DFT results

When Y2Ir7 (R-3m) is calculated with r²SCAN, the electronic density of states at the Fermi level N(E_F) is 0.80 per eV per atom.
We ran r²SCAN on Al4Ni2ScY (Amm2) and found that its Y 4d partial density of states at the Fermi level per eV per Y atom is 0.63, its Sc 3d partial density of states at the Fermi level per eV per Sc atom is 0.71, its Ni 3d partial density of states at the Fermi level per eV per Ni atom is 0.26 and its Al 3p partial density of states at the Fermi level per eV per Al atom is 0.26.
When Cl2CuK2O4S (Pnma) is calculated with r²SCAN+U, the enthalpy of formation is -1.74 eV per atom.
When PtSr4Zn3 (Pmm2) is calculated with r²SCAN, the electronic density of states N(E_F) with SO coupling is 0.65 per eV per atom.
When AgCl5PuTl (C2/c) is calculated with r²SCAN+rVV10, the absolute local spin moment on Pu including SOC is 4.54 μB and the total spin mag. moment incl. SO coupling is 4.86 μB per formula unit.
When Ge4Ir3MnY2 (P-4m2) is calculated with r²SCAN, the Y 4d partial density of states at the Fermi level per eV per Y atom is 0.64, the Mn 3d partial density of states at the Fermi level per eV per Mn atom is 0.55, the Ir 5d partial density of states at the Fermi level per eV per Ir atom is 0.50, the Ge 4s partial density of states at the Fermi level per eV per Ge atom is 0.029 and the Ge 4p partial density of states at the Fermi level per eV per Ge atom is 0.33.
When Ag2CuPt3 (P-3m1) is calculated with r²SCAN, the Pt 5d orbital occupancy per atom is 9.1, the Pt 5d-band center vs. E_F (occupied states) is -3.05 eV, the Cu 3d orbital occupancy per atom is 9.8, the Cu 3d-band center vs. E_F (occupied states) is -2.21 eV, the Ag 4d orbital occupancy per atom is 9.9 and the Ag 4d-band center vs. E_F (occupied states) is -4.58 eV.
When Er2HfS5 (Pnma) is calculated with r²SCAN shifted to the HSE06 gap, the n(0) is 2.77, the ε_inf is 7.67, the n(589 nm) is 2.99, the static electronic birefringence is 0.048, the optical anisotropy Δn (589 nm) is 0.062 and the lowest photon energy with direct absorption coefficient α_dir ≥ 1 μm⁻¹ is 2.56 eV.
We ran r²SCAN on Ba2O6PtPu (C2/m) and found that its effective density of states at the valence band edge at 300 K is 4.5e+19 cm^-3, its energy separation to the next valence band of the same spin is 0.52 eV and its depth of the opposite-spin valence-band top below the VBM is 0.24 eV.
When B2Ru3Tm (P6/mmm) is calculated with r²SCAN, the reflectivity at 450 nm is 44 %, the reflectivity at 550 nm is 44 %, the reflectivity at 633 nm is 63 % and the reflectivity at 650 nm is 65 %.
We ran r²SCAN+U+rVV10 on BrFeI (P-1) and found that its absolute local spin moment on Fe including SOC is 3.53 μB.
When Ca5LaZn6 (Cmmm) is calculated with r²SCAN, the average QTAIM atomic volume of Ca is 15.5 Å^3, the average QTAIM atomic volume of La is 25.9 Å^3 and the average QTAIM atomic volume of Zn is 32.4 Å^3.